| Formula | Space group | Method | Remark | E_f [eV/atom] |
|---|---|---|---|---|
| GaInSTe | P3m1, #156 | rev-vdW-DF2 | - | -0.4 |
| F6IrNa | R-3m, #166 | LDA | doubtful: it includes the strain energy of another functional's geometry | -2.0 |
| Al4Te4BrClI2 | P1 | rev-vdW-DF2 | - | -0.8 |
| Au3CuMg2Zn10 | Cm, #8 | PET-OMat-S (machine-learned potential) | - | -0.2 |